crystal  symmetry  system  method  remark  result
Cu2InO4  I41/a  -  r2SCAN+U  -  E_f -1.13 eV/atom
Y3GeSe2 (010) surface  Immm  -  r2SCAN+rVV10  -  surface energy γ 0.87 J m⁻²
MgIrO4  Cmmm  -  PBE0  -  magnetization M 0.17 μB per atom
DyAgTe2  P-421m  -  hybrid DFT (HSE06)  4f levels left out  theoretical minimum vertical gap between the valence and conduction bands 1.47 eV; theoretical band-gap energy (incl. SOC) 1.38 eV
Lu2PtN2  I4/mmm  -  DFT (r2SCAN)  -  density ρ 13.52 g/cc; ΔE vs. competing phases 24 meV atom⁻¹; E_coh per atom 6.40 eV/atom; total density of states (TDOS) at EF 0.10 per eV per atom
BeSiP2  I-42d  -  DFT (r2SCAN)  -  V/N 16.7 Å³/atom
ZrTi2Ge (100) surface  P42/n  -  r2SCAN+rVV10  -  workfunction 3.86 eV
AgIn3P2Te2  P-4m2  -  r2SCAN+rVV10  -  V/N 29.2 Å³/atom
double perovskite La2MnTiO6  -  start: r²SCAN  DFT (r2SCAN)  -  starting DFT (r2SCAN) gap for G0W0 1.58 eV
10H-SiC  P3m1  Ga on Si's site  r2SCAN, against HSE06's band edges  -  acceptor charge transition level referenced to the VBM 0.74 eV; trap depth of the deepest defect level, relative to the nearest band edge 0.74 eV
Mg3NiO4  R-3m  -  r2SCAN+U  -  B0 178 GPa
Al8C32PN15H32Br24  P1  -  r2SCAN+D4  -  density ρ 2.64 g/cc; ΔE vs. competing phases 223 meV atom⁻¹